Relaxed structures from a DFT study of O on As's site at the perfect screw dislocation in GaAs (F-43m)

They can include metastable forms and reference structures, such as a clean host or a free molecule. Learned potentials proposed many of the starting structures, and made any amorphous part.

The host after the guest has left (288 As and 288 Ga atoms), relaxed in r2SCAN:
576
Lattice="21.2493 -19.6576 2.0034 20.655 19.6576 -2.0062 0 0 16.0337" pbc="T T T"
Ga 30.102 10.24 -0.961
As 13.833 9.366 -0.786
Ga 13.836 6.906 -0.69
Ga 27.758 7.041 -0.715
As 27.769 9.482 -0.731
Ga 16.149 10.19 -0.618
Ga 23.124 10.261 -0.558
As 16.143 12.646 -0.606
Ga 25.432 13.557 -0.595
As 18.513 6.121 -0.498
As 25.458 6.186 -0.522
Ga 20.822 6.963 -0.47
As 20.812 9.417 -0.53
As 23.116 12.716 -0.513
Ga 18.456 13.479 -0.5
As 18.432 15.932 -0.372
As 23.172 2.884 -0.275
Ga 18.544 3.669 -0.34
Ga 25.474 3.732 -0.348
Ga 20.734 16.781 -0.322
As 20.646 19.231 -0.073
Ga 16.438 0.377 -0.032
Ga 23.202 0.435 0.002
Ga 40.695 0.394 -0.019
As 27.769 -0.38 0.089
Ga 5.793 0.481 0.106
As 25.69 -3.668 0.414
Ga 14.127 -2.957 0.389
As 5.69 2.92 0.381
Ga 35.966 3.608 0.416
Ga 27.996 -2.807 0.505
Ga 29.993 0.548 0.456
As 33.654 2.756 0.61
Ga 8.006 3.694 0.619
As 11.857 -3.884 0.696
As 8.01 6.16 0.732
As 30.401 -6.937 0.83
Ga 11.813 -6.299 0.775
Ga 31.278 6.966 0.919
As 10.334 9.402 0.972
As 31.289 9.422 0.992
As 9.46 -6.964 1.123
Ga 32.699 -6.082 1.123
As 32.672 -3.585 1.148
Ga 10.33 6.941 1.059
Ga 12.662 10.191 1.172
As 12.733 2.783 1.334
As 28.931 6.279 1.266
Ga 26.609 10.295 1.312
Ga 28.942 3.861 1.376
As 15.019 6.092 1.361
As 17.323 9.38 1.406
As 24.293 9.459 1.437
As 26.614 12.752 1.37
Ga 14.974 13.461 1.382
Ga 35.01 -2.895 1.51
Ga 7.047 -2.769 1.522
Ga 15.035 3.634 1.524
As 21.989 6.156 1.55
Ga 17.333 6.924 1.476
Ga 24.297 7.004 1.484
Ga 19.636 10.216 1.47
As 19.626 12.671 1.5
Ga 21.936 13.512 1.511
As 4.745 -3.641 1.574
As 26.661 2.911 1.648
As 10.723 -0.57 1.665
As 19.713 2.849 1.709
Ga 22.012 3.702 1.707
As 21.904 15.965 1.654
As 34.868 -0.447 1.79
Ga 12.957 0.368 1.926
Ga 37.203 0.377 1.941
As 17.504 -0.456 2.047
Ga 2.274 0.433 1.982
Ga 19.793 0.403 2.011
Ga 26.597 0.444 2.02
As 24.334 -0.4 2.052
As 6.969 -0.334 2.086
As 20.001 -16.815 2.276
Ga 22.305 -15.962 2.298
As 22.194 -3.698 2.308
Ga 17.573 -2.908 2.289
As 22.28 -13.507 2.441
As 19.919 -6.994 2.449
As 15.272 -3.754 2.412
Ga 24.493 -2.844 2.354
As 37.17 2.814 2.362
Ga 4.532 3.725 2.401
Ga 17.622 -12.749 2.487
Ga 24.591 -12.669 2.516
As 17.617 -10.29 2.543
As 24.59 -10.21 2.549
Ga 19.93 -9.45 2.494
Ga 15.281 -6.208 2.544
Ga 22.229 -6.152 2.455
As 15.305 -13.585 2.587
As 26.907 -6.911 2.61
As 29.259 -3.624 2.618
Ga 10.617 -2.915 2.616
Ga 26.903 -9.367 2.68
As 9.179 3.01 2.721
Ga 32.475 3.665 2.747
Ga 12.966 -9.477 2.762
As 12.97 -7.028 2.777
Ga 29.235 -6.096 2.779
As 32.475 6.123 2.847
Ga 30.004 0.645 2.978
As 33.91 -7.011 3.124
Ga 9.083 0.605 3.067
As 11.523 6.106 3.132
Ga 30.112 10.255 3.051
Ga 8.29 -6.096 3.193
Ga 11.527 3.64 3.231
As 13.835 9.37 3.226
Ga 31.585 -2.914 3.251
As 30.134 3.046 3.331
Ga 13.843 6.913 3.32
Ga 27.769 7.042 3.312
As 27.778 9.489 3.292
As 8.318 -3.627 3.361
Ga 16.151 10.189 3.389
As 16.148 12.644 3.398
Ga 25.426 13.546 3.416
As 36.217 -3.741 3.491
As 18.503 6.114 3.512
As 25.464 6.196 3.487
Ga 20.815 6.958 3.54
As 20.805 9.414 3.481
Ga 23.118 10.255 3.455
As 23.11 12.71 3.496
Ga 18.459 13.481 3.507
Ga 38.521 -2.904 3.649
Ga 3.55 -2.84 3.635
As 16.222 2.813 3.598
Ga 25.486 3.742 3.621
As 18.438 15.935 3.636
As 23.189 2.889 3.735
Ga 18.533 3.658 3.673
Ga 20.738 16.787 3.689
As 38.457 -0.452 3.883
As 3.392 -0.399 3.966
As 20.968 -0.425 4.042
As 27.921 -0.324 3.997
Ga 16.274 0.374 3.991
Ga 23.243 0.442 4.033
Ga 33.944 0.37 3.966
Ga 40.751 0.399 3.965
As 20.66 19.236 3.951
As 13.946 -0.482 4.082
Ga 5.659 0.435 4.061
As 31.717 -0.581 4.227
As 23.478 -16.777 4.278
Ga 18.826 -16.003 4.313
As 18.74 -3.728 4.308
Ga 21.04 -2.876 4.286
Ga 18.762 -6.183 4.448
As 25.698 -3.645 4.41
Ga 14.084 -2.927 4.398
As 5.71 2.902 4.389
Ga 36.006 3.634 4.438
As 18.799 -13.546 4.469
As 25.759 -13.48 4.526
Ga 21.111 -12.703 4.454
As 21.103 -10.245 4.499
Ga 23.418 -9.405 4.536
As 16.454 -7.023 4.533
As 23.41 -6.947 4.482
Ga 28.002 -2.774 4.472
Ga 14.149 -12.759 4.641
Ga 16.459 -9.477 4.566
Ga 25.725 -6.106 4.57
As 33.706 2.778 4.613
Ga 28.073 -12.66 4.698
As 14.147 -10.308 4.715
As 28.074 -10.208 4.704
As 11.749 -3.662 4.684
Ga 7.997 3.827 4.678
As 30.41 -6.974 4.836
Ga 11.762 -6.147 4.778
As 7.986 6.248 4.755
Ga 30.401 -9.429 4.927
Ga 31.291 6.951 4.921
As 10.337 9.405 4.983
As 31.29 9.409 4.997
As 9.452 -6.941 5.142
Ga 32.769 -6.307 5.138
Ga 10.331 6.95 5.065
As 32.819 -3.891 5.169
Ga 12.674 10.155 5.213
As 28.958 6.214 5.279
Ga 26.605 10.281 5.332
As 12.723 2.734 5.374
Ga 28.944 3.772 5.377
As 15.009 6.078 5.376
As 17.318 9.377 5.416
As 24.29 9.45 5.449
As 26.6 12.735 5.388
Ga 14.991 13.431 5.402
Ga 35.089 -2.959 5.521
Ga 7.062 -2.812 5.5
Ga 15.029 3.613 5.545
Ga 17.324 6.919 5.487
Ga 24.297 6.995 5.497
Ga 19.633 10.218 5.48
As 19.626 12.674 5.51
Ga 21.938 13.519 5.521
As 4.747 -3.658 5.58
As 21.988 6.155 5.56
Ga 9.043 0.552 5.674
As 19.718 2.85 5.715
As 26.655 2.932 5.652
Ga 22.02 3.702 5.713
As 21.912 15.974 5.664
As 35.166 -0.506 5.855
As 17.517 -0.458 5.998
As 6.832 -0.391 6.018
Ga 2.294 0.435 6.026
Ga 19.804 0.402 5.995
Ga 37.407 0.373 5.964
Ga 26.743 0.493 5.962
As 24.454 -0.387 6.058
Ga 12.855 0.328 6.142
As 20.008 -16.813 6.28
Ga 22.309 -15.965 6.301
As 22.217 -3.684 6.323
Ga 17.568 -2.908 6.285
As 22.284 -13.51 6.448
As 15.268 -3.76 6.394
Ga 24.526 -2.837 6.367
As 37.204 2.803 6.373
Ga 4.531 3.724 6.383
Ga 17.634 -12.735 6.5
Ga 24.595 -12.67 6.525
Ga 19.938 -9.44 6.506
As 19.93 -6.983 6.462
Ga 15.281 -6.214 6.54
Ga 22.241 -6.141 6.465
As 15.321 -13.567 6.608
As 17.625 -10.278 6.558
As 24.586 -10.215 6.555
As 26.898 -6.939 6.609
As 29.219 -3.672 6.592
Ga 12.965 -9.48 6.737
Ga 26.904 -9.397 6.681
As 12.963 -7.026 6.725
As 9.171 2.866 6.654
Ga 29.222 -6.135 6.775
Ga 10.613 -3.017 6.83
As 31.781 -0.663 6.764
Ga 32.524 3.643 6.757
As 32.47 6.105 6.859
Ga 31.577 -3.094 7.073
As 10.699 -0.591 7.089
As 11.506 6.102 7.138
Ga 30.104 10.23 7.059
As 33.934 -7.065 7.189
Ga 8.267 -6.108 7.215
Ga 11.48 3.64 7.207
Ga 13.836 6.895 7.339
Ga 27.785 6.99 7.327
As 13.835 9.349 7.258
As 27.781 9.445 7.3
As 8.273 -3.651 7.402
As 30.164 2.98 7.362
Ga 16.151 10.178 7.406
As 16.15 12.631 7.424
Ga 25.428 13.559 7.428
As 36.244 -3.777 7.524
As 18.509 6.125 7.52
As 25.468 6.181 7.5
Ga 20.818 6.966 7.548
As 20.806 9.421 7.49
Ga 23.12 10.262 7.463
As 23.112 12.718 7.508
Ga 18.459 13.473 7.524
Ga 3.561 -2.827 7.642
As 16.244 2.817 7.613
Ga 38.538 -2.919 7.668
Ga 29.959 0.605 7.651
As 23.193 2.881 7.744
Ga 18.542 3.673 7.678
Ga 25.491 3.73 7.656
As 18.44 15.926 7.66
Ga 20.739 16.782 7.703
Ga 33.895 0.337 7.827
As 38.513 -0.47 7.941
As 3.487 -0.384 7.993
As 20.979 -0.418 8.043
Ga 16.432 0.381 7.989
Ga 23.29 0.434 8.035
Ga 40.775 0.399 7.998
As 20.662 19.23 7.97
As 14.192 -0.506 8.067
As 27.848 -0.409 8.105
Ga 5.79 0.48 8.123
As 23.477 -16.773 8.29
Ga 18.845 -15.994 8.327
As 18.734 -3.719 8.313
Ga 21.039 -2.87 8.291
As 25.715 -3.658 8.422
Ga 14.125 -2.957 8.407
As 5.688 2.92 8.398
Ga 35.986 3.591 8.44
As 18.81 -13.542 8.478
As 25.762 -13.479 8.538
Ga 21.119 -12.7 8.462
As 21.108 -10.245 8.508
Ga 23.421 -9.406 8.547
As 16.444 -7.016 8.543
As 23.413 -6.95 8.491
Ga 18.756 -6.176 8.456
Ga 28.052 -2.869 8.537
Ga 16.451 -9.473 8.577
Ga 25.729 -6.118 8.577
As 33.676 2.721 8.637
Ga 8.004 3.693 8.636
Ga 14.143 -12.748 8.656
Ga 28.069 -12.641 8.741
As 14.128 -10.285 8.724
As 28.071 -10.193 8.73
As 11.855 -3.886 8.715
As 30.402 -6.963 8.845
Ga 11.811 -6.302 8.795
As 8.008 6.159 8.75
Ga 30.403 -9.422 8.938
Ga 31.286 6.936 8.941
As 10.33 9.402 8.994
As 31.287 9.397 9.008
As 9.459 -6.972 9.142
Ga 32.741 -6.229 9.132
As 32.754 -3.79 9.145
Ga 10.327 6.941 9.078
Ga 12.658 10.187 9.217
As 28.968 6.156 9.302
Ga 26.612 10.281 9.328
As 12.73 2.784 9.352
As 15.015 6.094 9.392
As 17.321 9.38 9.433
As 26.614 12.742 9.385
Ga 14.974 13.449 9.41
Ga 35.059 -2.95 9.503
Ga 7.042 -2.768 9.542
Ga 15.032 3.636 9.547
Ga 28.97 3.696 9.481
Ga 17.33 6.925 9.498
Ga 24.297 6.997 9.504
As 24.293 9.453 9.453
Ga 19.633 10.217 9.492
As 19.622 12.671 9.527
Ga 21.932 13.514 9.533
As 4.74 -3.639 9.597
As 21.988 6.154 9.564
As 10.717 -0.57 9.682
As 19.716 2.847 9.72
As 26.659 2.906 9.683
Ga 22.017 3.7 9.721
As 21.9 15.966 9.681
As 35.046 -0.51 9.818
Ga 12.95 0.369 9.944
Ga 37.32 0.355 9.948
Ga 2.284 0.435 10.012
Ga 19.805 0.4 10.018
As 17.511 -0.456 10.058
As 24.469 -0.396 10.09
As 6.962 -0.333 10.107
Ga 26.766 0.481 10.103
As 20.016 -16.812 10.296
Ga 22.314 -15.956 10.316
As 22.216 -3.689 10.324
Ga 17.574 -2.908 10.304
As 15.272 -3.757 10.428
Ga 24.527 -2.849 10.377
As 37.182 2.791 10.386
Ga 4.535 3.728 10.421
As 22.284 -13.503 10.459
Ga 17.625 -12.751 10.508
Ga 24.594 -12.667 10.533
Ga 19.934 -9.448 10.512
As 19.927 -6.99 10.465
Ga 22.239 -6.146 10.472
As 15.31 -13.598 10.609
As 17.62 -10.291 10.562
As 24.59 -10.21 10.566
As 26.904 -6.916 10.624
Ga 15.279 -6.212 10.561
As 29.25 -3.642 10.641
Ga 10.614 -2.916 10.633
Ga 26.902 -9.37 10.695
As 31.687 -0.448 10.667
As 9.178 3.012 10.739
Ga 12.964 -9.489 10.781
As 12.968 -7.037 10.794
Ga 29.231 -6.107 10.79
Ga 32.449 3.632 10.834
As 32.463 6.095 10.875
Ga 31.587 -2.847 11.051
Ga 9.08 0.607 11.085
Ga 30.108 10.244 11.063
As 33.906 -7.019 11.187
Ga 8.287 -6.1 11.209
Ga 11.526 3.643 11.25
As 11.522 6.111 11.152
Ga 27.782 6.997 11.325
As 13.827 9.387 11.268
As 27.782 9.455 11.297
As 8.315 -3.63 11.378
Ga 13.838 6.924 11.351
Ga 16.148 10.195 11.416
As 16.138 12.65 11.434
Ga 25.425 13.548 11.427
As 36.207 -3.759 11.528
As 30.153 2.871 11.484
As 18.503 6.111 11.528
As 25.465 6.183 11.503
As 20.806 9.411 11.497
Ga 23.118 10.253 11.469
As 23.112 12.708 11.512
Ga 18.451 13.482 11.534
As 16.222 2.809 11.612
Ga 20.814 6.956 11.555
Ga 38.509 -2.915 11.676
Ga 3.545 -2.835 11.658
As 23.183 2.88 11.747
Ga 18.532 3.656 11.685
Ga 25.48 3.732 11.676
As 18.42 15.935 11.669
Ga 20.722 16.785 11.715
Ga 33.74 0.306 11.815
As 38.454 -0.466 11.941
As 3.391 -0.396 11.998
As 20.98 -0.43 12.039
Ga 16.271 0.37 11.999
Ga 23.262 0.431 12.032
Ga 40.744 0.393 12.008
As 20.641 19.233 11.993
As 13.943 -0.485 12.095
Ga 5.658 0.438 12.087
As 27.921 -0.379 12.202
As 23.482 -16.774 12.298
Ga 18.827 -16.006 12.333
As 18.742 -3.733 12.321
Ga 21.043 -2.881 12.298
Ga 30.218 0.468 12.276
As 25.699 -3.66 12.437
Ga 14.081 -2.93 12.412
As 5.712 2.906 12.408
As 18.8 -13.55 12.489
As 25.762 -13.475 12.544
Ga 21.111 -12.704 12.473
As 21.102 -10.248 12.518
As 16.451 -7.03 12.55
As 23.407 -6.952 12.501
Ga 18.761 -6.188 12.463
Ga 35.964 3.591 12.457
Ga 16.453 -9.487 12.583
Ga 23.416 -9.409 12.555
Ga 25.722 -6.116 12.591
Ga 28.018 -2.836 12.554
Ga 14.141 -12.782 12.663
Ga 28.075 -12.652 12.716
As 14.141 -10.326 12.733
As 28.076 -10.198 12.722
As 11.747 -3.666 12.699
As 33.667 2.715 12.668
Ga 8 3.834 12.696
Ga 11.759 -6.151 12.793
As 7.989 6.257 12.773
Ga 30.401 -9.408 12.944
As 30.399 -6.95 12.855
Ga 31.269 6.948 12.945
As 10.334 9.425 12.999
As 31.283 9.407 13.012
Ga 32.721 -6.163 13.135
As 32.717 -3.715 13.13
Ga 10.334 6.965 13.083
As 9.45 -6.949 13.154
Ga 12.649 10.235 13.228
As 28.943 6.194 13.31
Ga 26.603 10.284 13.327
As 12.725 2.733 13.39
As 15.013 6.075 13.392
As 17.322 9.376 13.434
As 26.601 12.737 13.392
Ga 14.963 13.473 13.422
Ga 35.023 -2.931 13.52
Ga 7.063 -2.811 13.515
Ga 28.938 3.746 13.474
Ga 17.327 6.918 13.504
Ga 24.294 6.994 13.51
As 24.29 9.448 13.459
Ga 19.636 10.216 13.497
As 19.628 12.672 13.528
Ga 21.94 13.517 13.536
As 4.748 -3.656 13.595
Ga 15.032 3.61 13.561
As 21.986 6.151 13.57
Ga 9.047 0.555 13.691
As 19.712 2.846 13.725
As 26.634 2.91 13.69
Ga 22.012 3.698 13.726
As 21.912 15.972 13.678
As 34.955 -0.49 13.814
As 17.509 -0.465 14.001
As 6.837 -0.39 14.037
Ga 19.793 0.397 13.988
Ga 37.248 0.352 13.956
As 24.384 -0.399 14.088
Ga 2.279 0.435 14.057
Ga 26.657 0.468 14.075
Ga 12.858 0.328 14.157
As 20.005 -16.817 14.303
Ga 22.306 -15.966 14.321
As 22.204 -3.696 14.34
Ga 17.565 -2.913 14.296
As 15.265 -3.764 14.407
Ga 24.509 -2.847 14.388
As 37.175 2.79 14.391
Ga 4.531 3.726 14.402
As 22.285 -13.511 14.466
Ga 17.618 -12.752 14.518
Ga 24.596 -12.668 14.543
Ga 19.929 -9.45 14.523
As 19.921 -6.993 14.479
Ga 22.232 -6.151 14.484
As 15.305 -13.599 14.627
As 17.616 -10.292 14.575
As 24.588 -10.213 14.574
As 26.9 -6.929 14.632
Ga 15.277 -6.218 14.554
As 29.22 -3.645 14.641
Ga 26.907 -9.387 14.7
As 12.959 -7.031 14.739
As 9.174 2.869 14.67
Ga 12.959 -9.486 14.753
Ga 29.221 -6.105 14.8
Ga 10.614 -3.016 14.845
As 31.453 -0.332 14.796
Ga 32.395 3.649 14.818
As 32.449 6.112 14.879
Ga 31.522 -2.773 15.027
As 10.703 -0.591 15.105
As 33.883 -6.955 15.201
Ga 8.268 -6.109 15.227
Ga 11.483 3.643 15.222
As 11.508 6.106 15.151
As 8.275 -3.652 15.415
As 36.184 -3.733 15.544
As 30.09 2.892 15.452
As 16.247 2.812 15.627
Ga 38.491 -2.907 15.688
Ga 3.561 -2.828 15.656
Ga 33.648 0.366 15.79
As 38.397 -0.459 15.952
As 3.49 -0.385 16.009
As 14.196 -0.507 16.081
As 20.918 -0.427 16.051
As 23.475 -16.772 16.309
Ga 18.821 -16.009 16.341
As 18.721 -3.727 16.328
Ga 21.022 -2.877 16.304
As 18.799 -13.553 16.494
Ga 21.109 -12.709 16.477
As 21.102 -10.253 16.524
As 23.404 -6.958 16.51
Ga 18.749 -6.183 16.472
As 25.764 -13.475 16.555
Ga 16.443 -9.478 16.592
Ga 23.415 -9.413 16.563
As 16.437 -7.021 16.559
Ga 25.718 -6.121 16.597
Ga 14.124 -12.755 16.667
As 14.122 -10.29 16.739
As 28.077 -10.182 16.748
Ga 28.072 -12.632 16.759
Ga 30.408 -9.402 16.958
